First-principles data

| formula | method | remark | BTE-calculated LTC along the a axis at 300 K using r2SCAN+U [W/(m·K)] | lattice thermal conductivity along the b axis at 300 K (BTE, r2SCAN+U) [W/(m·K)] | κL along c at 300 K (r2SCAN+U, phonon BTE) [W/(m·K)] | maximum directional κL at 300 K from the r2SCAN+U phonon Boltzmann transport equation [W/(m·K)] | average lattice thermal conductivity of the isotopically pure crystal at 300 K (BTE, r2SCAN+U) [W/(m·K)] |
|---|---|---|---|---|---|---|---|
| mullite-type Bi2Fe4O9 | r2SCAN+U | without scattering by spins | 3.21 | 3.61 | 3.90 | 3.90 | 3.59 |